Calculated properties

Crystal  Space group  Case  Functional  Remark  Result
the reaction cyclo[C(CHCH3)CHCHCHCH]* → cyclo[C(CHCH2)CHCHCHCH]* + H* on Rh(211)  -  -  r2SCAN+rVV10//rev-vdW-DF2  the same calculation in rev-vdW-DF2 missed its lab check; the slab's lower magnetic state isn't used  intrinsic activation energy of the surface step, from the adsorbed reactant 0.31 eV; apparent activation energy relative to the gas-phase reactant -3.86 eV
gas-phase bond cleavage in O$_2$CH⁻ yielding CO$_2$ + H⁻  -  parent molecule: the neutral radical of the formato ligand  ωB97M-V//ωB97X-D3(BJ)  not checked against measurements  dissociation energy (T = 0 K) 2.18 eV
Si(100)-(2×1) with H-Si-Si-H surface dimers  -  reaction Si-H* + Hf(NEtMe)4 → Si-Hf(NEtMe)3* + HNEtMe (ligand exchange on a hydrogen-ended surface), 1.18 nm² cell  transition-state theory on rev-vdW-DF2//r2SCAN+rVV10  not checked against measurements; a lower path may exist; crowded by its periodic images; the products lie above the transition state  log10 of the rate constant in s⁻¹ from the adsorbed state at 100 °C 5.6; log10 of the rate constant in s⁻¹ from the adsorbed state at 200 °C 7.1; log10 of the rate constant in s⁻¹ from the adsorbed state at 300 °C 8.1; log10 of the rate constant in s⁻¹ from the adsorbed state at 400 °C 8.8
polar orthorhombic (Pca21) Hf0.5Zr0.5O2 with Ni on 9.38% of the cation sites and compensating vacancies on 4.69% of the O sites  -  stress-free, one quasi-random Zr15Hf14Ni3O61 cell  r²SCAN  not checked against measurements  a 5.228 Å; b 5.047 Å; lattice parameter c 5.079 Å
SiF$_3$-OSi(OH)$_3$ + OH⁻ + N(CH$_3$)$_4$⁺ reaction (aqueous, Si-O cleavage, SiO$_2$ cluster model)  -  3 further explicit waters, etchant at 1 mol/L, its parts already together, an alternative to the lowest path found, associative path  ωB97M-V/SMD//B3LYP-D4  this method missed its lab check  Gibbs free energy of activation ΔG‡ at 25 °C for the greatest climb from the reactants or any previously reached minimum 70.6 kJ mol⁻¹
atomic oxygen adsorbed as a layer on Co/Si-terminated CoSi$_2$(110)  -  1.21 nm² cell  harmonic free energies on r2SCAN+rVV10//rev-vdW-DF2  not checked against measurements; rough, and ignores reactions; a lower bound, as no denser layer was counted  equilibrium surface coverage at 200 °C under 10 Pa of O$_2$ 19.8 per nm²; equilibrium surface coverage at 300 °C under 10 Pa of O$_2$ 19.8 per nm²; equilibrium surface coverage at 400 °C under 10 Pa of O$_2$ 19.8 per nm²
OH-terminated amorphous InGaZnO$_4$ (6.9 OH nm⁻²)  -  reaction HfCl4 → HfCl3* + Cl*, 1.16 nm² cell, gas at 10 Pa  transition-state theory on ωB97M-V//r2SCAN+rVV10  r2SCAN+rVV10 missed its lab check on sticking probabilities; a lower path may exist; an unconfirmed saddle; includes a rearrangement of the surface; one patch of a glass that a learned potential made; other bonds change too; the adsorbed molecule has a nearly broken bond; the product can fall back, so it assumes a further step that takes 1 s; the slab has a lower form; with estimated vibrations  log10 of the net turnover frequency in s⁻¹ at 150 °C, neglecting competing reactions -4.5; log10 of the net turnover frequency in s⁻¹ at 250 °C, neglecting competing reactions -1.2; log10 of the net turnover frequency in s⁻¹ at 350 °C, neglecting competing reactions 0.4; log10 of the net turnover frequency in s⁻¹ at 450 °C, neglecting competing reactions 0.5
product complex of the gas-phase protolysis MoH2Cp2 + N2H4 → MoH(NH2NH)Cp2 + H2  -  singlet  PW6B95-D3(BJ)//ωB97X-D3(BJ)  not checked against measurements  relative enthalpy ΔH at 298 K (isolated reactants taken as zero) 155.5 kJ mol⁻¹
gas-phase abstraction Ru(Me-amd)2(CO)2 + H → Ru(CH3NC(CH3)NCH2)(Me-amd)(CO)2 + H2  -  Me-amd: N,N'-dimethylacetamidinate  ωB97X-D3(BJ)  -  d(C-H) for the reacting bond of reactant 1 1.10 Å; Mayer bond order of the first reactant's reacting carbon–hydrogen bond 0.96; Ru partial charge in the first reactant (Hirshfeld scheme) 0.42 e; Hirshfeld charge q(C) at the first reactant's reaction site -0.07 e
thermal ALD of NiAl on Al/Ni-terminated NiAl(110) from Ni(tmeda)Cl2, then AlI3, then H2  -  doses: 10 Pa for 2 s then 100 Pa for 10 s then 100 Pa for 10 s, with 5 s purges, tmeda: tetramethylethylenediamine  a mean-field microkinetic model on optB88-vdW//rev-vdW-DF2 (worse than guessing on published processes)  this model missed its lab check; the model has no sink for the precursor's carbon, so any that stays limits growth; self-limited growth, off the film's composition  net number of Al atoms deposited per unit area per cycle at 300 °C 1.4 atoms/nm²; net number of Ni atoms deposited per unit area per cycle at 300 °C 4.1 atoms/nm²
Si2N2O  Cmc21  C on N's site next to a vacancy of N, charge +3, spin 1/2, about C1 symmetry, nucleus: N with 3 Si at 1.64 to 1.76 Å, 2.88 Å from the atom with the most spin  HSE06  -  net p-electron spin within the atom's projector augmented-wave sphere 0.022 electrons
dried amorphous SiO$_2$ surface with strained, exposed Si and a free OH density of 1.4 nm⁻²  -  C atom (bonded to H and 2 C; one of 3 alike) of intact adsorbed pyridine, coverage 0.69 per nm²  r2SCAN on r2SCAN+rVV10 geometries  one small patch, and a learned potential made the glass; the surface is metastable, as it has a lower form  initial-state Bader charge of C (no core hole) 0.04 e; initial-state C 1s CLS range over like atoms (max − min) 0.36 eV
niobium subnitride  P-31m  solute Si atoms, rich limits set by the pure elements or spontaneous vacancies, ignoring other compounds  optB86b-vdW on r2SCAN geometries  the same calculation in r2SCAN missed its lab check  equilibrium activation energy Q for diffusion via Nb vacancies in the Nb-rich limit, measured from its lowest-energy site 6.36 eV; activation energy for Nb-vacancy-mediated diffusion at equilibrium under N-rich conditions, referenced to the most stable site 3.78 eV
ruthenium monoaluminide  Pm-3m  diffusion of interstitial Cl  PBEsol on rescaled r2SCAN geometries  not checked against measurements; the small cell strains the saddle, raising its energy  migration barrier for 3D diffusion without ZPE correction 1.40 eV; ZPE-corrected 3D migration barrier (ZPE from r2SCAN) 1.38 eV
interstitial O in amorphous In-Ga-Zn oxide (In:Ga:Zn = 1:2:1)  -  at a site where it rests at charge 0 as a peroxide ion, with O bonded to In at 2.14 Å, In at 2.20 Å, and O bonded to Zn at 2.01 Å, Zn at 2.21 Å, In at 2.25 Å  HISS  a learned potential made the glass; not checked against measurements, and a related check on crystals missed; one site in one model  (0/2-) CTL below the CBM 1.18 eV; (0/2-) CTL above the VBM 2.56 eV
non-polar orthorhombic HfO$_2$ (space group Pbcn)  -  clamped to the polar phase's (111) plane at +2% biaxial strain, in its own lowest orientation  PBEsol  not checked against measurements  shortest lattice parameter of the pseudocubic cell 4.996 Å; intermediate pseudo-cubic cell parameter 5.176 Å; long-axis lattice parameter of the pseudocubic cell 5.540 Å
a-InGaZnO (In:Ga:Zn = 1:3:2)  -  O atom (bonded to 2 In, 1 Ga and 1 Zn; 3.92 Å from the defect) at an O vacancy holding one H (charge +1; as H on metal; the missing O was bonded to 1 In and 2 Ga; nearest metals Ga at 1.9 Å, Ga at 1.9 Å, In at 2.7 Å, Zn at 3.4 Å and In at 3.5 Å)  r²SCAN  not checked against measurements; a learned potential made the glass; without the cell's charged background, about 0.2 eV higher per unit of positive charge; with the core hole its sign may differ  initial-state O 1s core-level binding energy shift relative to the O average in the defect-free film 0.55 eV; initial-state O 1s core-level binding energy shift relative to the same atom in the defect-free structure 0.07 eV
2H-aluminium nitride  -  $\mathrm{In_{Al}}$, neutral  r²SCAN  -  distance of the indium atom from its nominal lattice position 0.00 Å
gaseous SiH3CH3  -  10 Pa in 100 Pa of N2  unimolecular rate theory on ωB97M-V//PBE0-D3(BJ)  this method missed its lab check on main-group rates  log10(total rate constant/s⁻¹) for single-step unimolecular thermal decomposition at 100 °C -21.7; log10(total rate constant/s⁻¹) for single-step unimolecular thermal decomposition at 200 °C -14.1; log10(total rate constant/s⁻¹) for single-step unimolecular thermal decomposition at 300 °C -9.2; log10(total rate constant/s⁻¹) for single-step unimolecular thermal decomposition at 400 °C -5.7; decomposition temperature at a total one-step unimolecular rate of 0.01 s⁻¹ 555 °C
bare W(110) versus amorphous SiO2 with 4.1 OH per nm²  -  initial uptake of bis(cyclopentadienyl)dimethylhafnium after the inhibitor acetylacetone (enol) (100 Pa; a layer with a one-molecule gap in each cell wherever it stays), precursor at 10 Pa  transition-state theory on rev-vdW-DF2//r2SCAN+rVV10 (no better than guessing on published processes)  this method missed its lab check on sticking probabilities; first steps on ideal surfaces, not a film's selectivity; one patch of a glass that a learned potential made; the slab has a lower form; this approach missed its lab check on selectivity; uptake on W(110) is rough  log10 of the ratio of the uptake rate on W(110) to that on SiO$_2$ at 150 °C 0.0
gaseous tris(dimethylamino)(methyl)silane (SiMe(NMe2)3)  -  N atom (bonded to 2 C and Si; one of 3 alike), isolated molecule  PBEsol ΔSCF on r2SCAN+rVV10 geometries  -  E$_B$(N 1s) (E$_{vac}$ = 0, calibrated to one experimental line) 403.77 eV; E$_B$(N 1s) − E$_B$(N 1s of N bonded to 3 H in gas-phase NH$_3$) -1.75 eV
strained Si$_{0.5}$Ge$_{0.5}$(001)-(2×1):H, lattice-matched in plane to Si (−2.0%), with the reaction site excluded from the H coverage  -  reaction Cl* + H* → HCl(g) (recombinative desorption) at neighbouring atoms of two dimers in one row (Si-Cl and Ge-H), 2.36 nm² cell  HSE06-D3(BJ)//r2SCAN+rVV10  not checked against measurements; a state with two lone dangling bonds may have a lower, spin-polarized form; one random arrangement of the alloy  energy change of reaction, final state = separated products 2.94 eV
Ni$_4$Y$_3$B$_4$C$_3$  I4/mmm  r2SCAN structure  HSE06 + Boltzmann transport with a constant mean free path  not checked against measurements  orbital contribution to the transverse MR ratio (3-axis avg., B·λ = 100 T·nm) 3.6 %; orbital contribution to the transverse MR ratio (3-axis avg., B·λ = 1000 T·nm) 77 %; ordinary (orbital) longitudinal magnetoresistance averaged over three axes at a field–mean-free-path product of 100 T nm 1.8 %; ordinary (orbital) longitudinal magnetoresistance averaged over three axes at a field–mean-free-path product of 1000 T nm 22 %
gas-phase reaction AlMe2(NC4H8) → AlMe2 + NC4H8  -  NC4H8: pyrrolidino  ωB97M-V//PBE0-D3(BJ)  not checked against measurements  enthalpy of bond dissociation at 298 K 398.7 kJ mol⁻¹; Gibbs free energy of reaction at 298 K and 1 bar 347 kJ mol⁻¹; Gibbs free energy of reaction at 500 K and 1 bar 309 kJ mol⁻¹; Gibbs free energy of reaction at 700 K and 1 bar 271 kJ mol⁻¹
OH-terminated amorphous Al$_2$O$_3$ (7.2 OH nm⁻²)  -  MoO2Br2 adsorbed on a full inhibitor layer of acetylacetone (enol) (bound by Hacac + OH* → C5H7O2* + H2O; 3.6 per nm²), less one molecule per cell,, 1.11 nm² cell  transition-state theory on HSE06-D3(BJ)//r2SCAN+rVV10  not checked against measurements; one patch of a glass that a learned potential made; the slab has a lower form; with estimated vibrations  Arrhenius activation energy E$_a$,des for desorption of the intact molecule, T = 400 °C 1.21 eV; decadic logarithm of the molecular desorption rate constant in s⁻¹ at 250 °C 6.3; decadic logarithm of the molecular desorption rate constant in s⁻¹ at 400 °C 8.9; decadic logarithm of the molecular desorption rate constant in s⁻¹ at 550 °C 10.5
heavily As-doped 4H-SiC (P6_3mc) with 2.08% substitution on the C sublattice (1.0×10²¹ cm⁻³)  -  periodic array of neutral dopants, site beside 4 Si (hexagonal), at the undoped r2SCAN lattice, site symmetry 3m, no spin-orbit coupling  TASK on r2SCAN geometries  not checked against measurements; another form is close in energy, and other methods may prefer it  ΔE$_V$ on doping (host-core aligned) 0.029 eV; unfolded spectral weight of the valence band maximum 95 %; As-projected weight of the valence-band edge 4.5 %; energy shift of the bottom of the conduction band on doping, with the cores of the host atoms lined up -0.111 eV; Bloch character retained by the conduction band edge 99 %; fraction of the conduction band edge state on arsenic 1.8 %
adsorbed Hf(NH$_2$)Cl$_2$ on Hf/N-terminated HfN(100)  -  -  optB88-vdW//rev-vdW-DF2  the same calculation in rev-vdW-DF2 missed its lab check  formation energy taking Hf(s), HCl(g), NH$_3$(g) and H$_2$(g) as the reference states -6.18 eV
atomic boron adsorbed as a layer on Ir(211)  -  1.09 nm² cell  RPBE//rev-vdW-DF2  the surface itself rearranges; lies above a mixture of thinner and denser layers in rev-vdW-DF2  E$_f$ per adsorbate at 14.6 nm⁻² (average, referenced to BH$_3$(g) and H$_2$(g)) -1.13 eV; E$_f$ per adsorbate at 16.4 nm⁻² (average, referenced to BH$_3$(g) and H$_2$(g)) -1.12 eV; E$_f$ per adsorbate at 21.9 nm⁻² (average, referenced to BH$_3$(g) and H$_2$(g)) -1.01 eV
aqueous [Hg(C3H4N2)(H2O)5]²⁺  -  octahedral, singlet, ligand bound by 1 ring N, protonated at ring N; ligand, in any protonation state: imidazole  ωB97M-V/SMD//B3LYP-D4 with 12 explicit outer waters  -  Σq_IAO(outer H2O) 0.54 e
ion-pair process e⁻ + InCl$_3$(PH$_3$) → [InCl$_3$]⁻ + [PH$_3$]⁺ + e⁻ (gas phase)  -  -  ωB97M-V//ωB97X-D3(BJ)  not checked against measurements  reaction threshold energy from thermochemistry at 0 K 8.09 eV
AlCl3 on unpassivated, bare Cu(110)  -  molecularly adsorbed at 0.93 per nm²  vdW-DF2  the same calculation in r2SCAN+rVV10 missed its lab check  adsorption energy referenced to half a gas-phase Al$_2$Cl$_6$ molecule -0.60 eV
gas-phase ion-pair formation e⁻ + Ta(O)Me3 → TaMe3⁺ + O⁻ + e⁻  -  -  r2SCAN-D4//ωB97X-D3(BJ)  not checked against measurements  reaction threshold energy from thermochemistry at 0 K 13.31 eV